Computed values

At the CCSD(T)//ωB97X-D3(BJ) level, gaseous Ru(C4H6)(CO) (name: (butadiene)(carbonyl)ruthenium) (remark: not checked against measurements) shows an ionisation energy (vertical) of 7.68 eV, an AIE of 7.14 eV, an EA (vertical) of 0.61 eV, an electron affinity (adiabatic) of 0.95 eV and an anion vertical electron detachment energy (VEDE) of 1.16 eV.

According to B2GP-PLYP-D3(BJ)//ωB97X-D3(BJ), gaseous nHexNH2 (name: hexylamine) has an ionisation energy (vertical) of 9.36 eV and an AIE of 8.48 eV.

According to CCSD(T)//ωB97X-D3(BJ), gaseous SiH3(OtBu) (name: (tert-butoxy)silane) (remark: not checked against measurements) has an ionisation energy (vertical) of 10.29 eV and an AIE of 9.66 eV.

According to r²SCAN-D4//ωB97X-D3(BJ), gaseous As(OH) (name: hydroxoarsenic) (remark: not checked against measurements) has an ionisation energy (vertical) of 8.66 eV, an AIE of 8.53 eV, an EA (vertical) of 0.64 eV, an electron affinity (adiabatic) of 0.76 eV and an anion vertical electron detachment energy (VEDE) of 0.84 eV.

At the PBE0-D3(BJ)//ωB97X-D3(BJ) level, gaseous Ga(iPr)2 (name: diisopropylgallium) (remark: not checked against measurements) shows an ionisation energy (vertical) of 6.55 eV, an AIE of 5.63 eV, an EA (vertical) of 0.62 eV, an electron affinity (adiabatic) of 1.01 eV and an anion vertical electron detachment energy (VEDE) of 1.25 eV.

According to PBE0-D3(BJ)//ωB97X-D3(BJ), gaseous SiMe3(NMe2) (name: (dimethylamino)trimethylsilane (DMATMS)) (remark: not checked against measurements) has an ionisation energy (vertical) of 7.85 eV and an AIE of 7.34 eV.

At the r²SCAN-D4//ωB97X-D3(BJ) level, gaseous GeO(OH)2 (name: dihydroxooxogermanium) (remark: not checked against measurements) shows an ionisation energy (vertical) of 10.50 eV, an AIE of 10.14 eV, an EA (vertical) of 0.41 eV, an electron affinity (adiabatic) of 1.54 eV and an anion vertical electron detachment energy (VEDE) of 2.72 eV.

At the PBE0-D3(BJ)//ωB97X-D3(BJ) level, gaseous CH2OH (name: hydroxymethyl radical) (remark: not checked against measurements) shows an ionisation energy (vertical) of 8.21 eV.

According to CCSD(T)//ωB97X-D3(BJ), gaseous Y(OH)3 (name: trihydroxoyttrium) (remark: not checked against measurements) has an ionisation energy (vertical) of 10.70 eV and an AIE of 9.90 eV.

According to r²SCAN-D4//ωB97X-D3(BJ), gaseous SnCl2(OEt) (name: dichloro(ethoxo)tin) (remark: not checked against measurements) has an ionisation energy (vertical) of 8.92 eV, an EA (vertical) of 2.75 eV, an electron affinity (adiabatic) of 3.64 eV and an anion vertical electron detachment energy (VEDE) of 4.14 eV.

According to B2GP-PLYP-D3(BJ)//ωB97X-D3(BJ), gaseous IrO2(OH) (name: hydroxodioxoiridium) (remark: not checked against measurements; the double hybrid and the other functionals disagree; spin-contaminated) has an ionisation energy (vertical) of 11.85 eV and an AIE of 10.95 eV.

At the PBE0-D3(BJ)//ωB97X-D3(BJ) level, gaseous SnF2I (name: difluoroiodotin) (remark: not checked against measurements) shows an ionisation energy (vertical) of 9.70 eV, an AIE of 8.97 eV and an electron affinity (adiabatic) of 3.91 eV.

At the CCSD(T)//ωB97X-D3(BJ) level, gaseous PdMe2 (name: dimethylpalladium) (remark: not checked against measurements) shows an ionisation energy (vertical) of 8.39 eV, an AIE of 8.29 eV, an electron affinity (adiabatic) of 0.68 eV and an anion vertical electron detachment energy (VEDE) of 2.64 eV.

According to B2GP-PLYP-D3(BJ)//ωB97X-D3(BJ), gaseous RuOCl (name: chlorooxoruthenium) (remark: not checked against measurements; a ground state's spin is unsure; lacks the spin-orbit correction) has an ionisation energy (vertical) of 9.33 eV.

At the r²SCAN-D4//ωB97X-D3(BJ) level, gaseous Al(EtCp)Me (name: (ethylcyclopentadienyl)(methyl)aluminium) (remark: not checked against measurements) shows an ionisation energy (vertical) of 6.07 eV, an AIE of 4.98 eV, an EA (vertical) of 0.13 eV, an adiabatic electron affinity (rearranged anion) of 0.84 eV and a VDE (rearranged anion) of 1.75 eV.

According to CCSD(T)//ωB97X-D3(BJ), gaseous MoH2F (name: fluorodihydridomolybdenum) (remark: not checked against measurements) has an ionisation energy (vertical) of 9.10 eV, an AIE (cation rearranges) of 8.16 eV, an EA (vertical) of 0.73 eV, an electron affinity (adiabatic) of 1.51 eV and an anion vertical electron detachment energy (VEDE) of 2.15 eV.

At the B2GP-PLYP-D3(BJ)//ωB97X-D3(BJ) level, gaseous Mo(CO)(PH3) (name: carbonyl(phosphine)molybdenum) (remark: not checked against measurements; a ground state's spin is unsure; the neutral has a lower form) shows an ionisation energy (vertical) of 6.67 eV, an AIE of 5.98 eV, an EA (vertical) of 0.77 eV and an adiabatic electron affinity (rearranged anion) of 2.27 eV.

At the B2GP-PLYP-D3(BJ)//ωB97X-D3(BJ) level, gaseous (SiMe2O)3 (name: hexamethylcyclotrisiloxane) shows an ionisation energy (vertical) of 9.40 eV and an AIE of 9.13 eV.

At the CCSD(T)//ωB97X-D3(BJ) level, gaseous SiH3(StBu) (name: (tert-butanethiolato)silane) (remark: not checked against measurements) shows an ionisation energy (vertical) of 8.99 eV and an AIE of 8.69 eV.

At the CCSD(T)//ωB97X-D3(BJ) level, gaseous CF3CH=CHF (name: (E)-1,3,3,3-tetrafluoropropene) shows an ionisation energy (vertical) of 11.40 eV and an AIE of 10.91 eV.

According to CCSD(T)//ωB97X-D3(BJ), gaseous Te(OH) (name: hydroxotellurium) (remark: not checked against measurements) has an ionisation energy (vertical) of 8.63 eV, an AIE of 8.57 eV, an EA (vertical) of 1.65 eV, an electron affinity (adiabatic) of 1.81 eV and an anion vertical electron detachment energy (VEDE) of 1.85 eV.

According to B2GP-PLYP-D3(BJ)//ωB97X-D3(BJ), gaseous ZrCp(OH)3 (name: (cyclopentadienyl)trihydroxozirconium) (remark: not checked against measurements) has an ionisation energy (vertical) of 9.09 eV and an AIE of 8.25 eV.

According to PBE0-D3(BJ)//ωB97X-D3(BJ), gaseous AlCl(NEtMe) (name: chloro(ethylmethylamido)aluminium) (remark: not checked against measurements) has an ionisation energy (vertical) of 7.91 eV, an AIE (cation rearranges) of 6.63 eV, an EA (vertical) of 1.05 eV, an electron affinity (adiabatic) of 1.64 eV and an anion vertical electron detachment energy (VEDE) of 2.10 eV.

According to r²SCAN-D4//ωB97X-D3(BJ), gaseous Sb(vinyl)3 (name: trivinylantimony) (remark: not checked against measurements) has an ionisation energy (vertical) of 8.23 eV and an AIE (cation rearranges) of 6.31 eV.